According to r2SCAN-D4/SMD//B3LYP-D4, the aqueous cleavage of the Si-Si bond of Si(AsH2)(SiH3)(OH)-SiH3 (a cluster model of silicon with arsenic) by F⁻ (3 further explicit waters, etchant at 1 mol/L, associative path) (remark: this method missed its lab check) has a Gibbs free energy barrier at 25 °C (largest rise from the reactants or any preceding minimum) of 71.9 kJ/mol and a log10 of the per-bond transition state theory rate in s⁻¹ at 25 °C in 1 M etchant of 0.2. At the r2SCAN meta-GGA level, palladium at the silicon position (Pd_Si) in molybdenum disilicide (MoSi2) [I4/mmm, No. 139] shows a relaxation volume V_rel calculated with a supercell of 225 lattice sites of 5.9 Å3, a separation between the defect atom and its nearest Si neighbour of 2.49 Å, an off-centre displacement of the Pd defect atom from its site of 0.09 Å and a Bader charge of the Pd defect atom of -0.78 e. At the r2SCAN+rVV10//rev-vdW-DF2 level, the reaction CHNH* → CNH* + H* on Si-terminated Mo3Si(110) (remark: not checked against measurements) shows a reaction energy with each species adsorbed separately of 0.77 eV. At the ωB97M-V//ωB97X-D3(BJ) level, the gas-phase dissociation GeH2(vinyl)⁻ → GeH2⁻ + C2H3 (remark: not checked against measurements) shows a ΔE_diss(0 K) of 3.06 eV.